Q: What does DFT (r2SCAN) give for MoCu₆ (#2)?
A: The formation energy per atom is 0.03 eV per atom.

Q: What does DFT (r2SCAN) give for Sc4B (P-3m1)?
A: The formation energy per atom is -0.24 eV per atom.

Q: What does DFT (r2SCAN) give for La4GdO7 (Cm)?
A: The formation energy per atom is -3.54 eV per atom.

Task: estimate the r²SCAN+rVV10 result for ZnBe2Te3 (C2).
Answer: formation energy per atom -0.47 eV per atom

Task: estimate the DFT (r2SCAN) result for AlSi (#216).
Answer: formation energy per atom 0.45 eV per atom

Task: estimate the r²SCAN+rVV10 result for HoMnPS (P4/nmm).
Answer: formation energy per atom -1.42 eV per atom

Q: What does DFT (r2SCAN) give for SrMg₂O₃ (#11)?
A: The formation energy per atom is -2.89 eV per atom.

Q: What does DFT (r2SCAN) give for Mo3BN5 (P63/mmc)?
A: The formation energy per atom is -0.33 eV per atom.

Q: What does r²SCAN+rVV10 give for TiCu₃P₂ (#14)?
A: The formation energy per atom is -0.47 eV per atom.

Task: estimate the r²SCAN+rVV10 result for rocksalt strontium telluride (#225).
Answer: formation energy per atom -2.04 eV per atom

Q: What does DFT (r2SCAN) give for YNiSi (#187)?
A: The formation energy per atom is -0.82 eV per atom.

Task: estimate the r²SCAN+rVV10 result for Hg₂ZnO₃ (#7).
Answer: formation energy per atom -0.83 eV per atom

Q: What does r²SCAN+U+rVV10 give for Mn₃Si₂O₉ (#8)?
A: The formation energy per atom is -2.37 eV per atom.

Task: estimate the DFT (r2SCAN) result for ScTaB₄ (#71).
Answer: formation energy per atom -0.95 eV per atom

Q: What does DFT (r2SCAN) give for ZrSnGe2 (Cmcm)?
A: The formation energy per atom is -0.36 eV per atom.

Task: estimate the r²SCAN+rVV10 result for MgZrSe₃ (#12).
Answer: formation energy per atom -1.49 eV per atom